Simulation summary

We ran HISS on ScTiPd<sub>2</sub> (space group No. 123) and found that its density of electronic states g(E) within roughly 0.4 eV on either side of the Fermi level is 0.621 states/eV per atom.
When Pd<sub>2</sub>AgSn (space group No. 225) is calculated with r2SCAN, the V/N is 16.7 Å3/atom.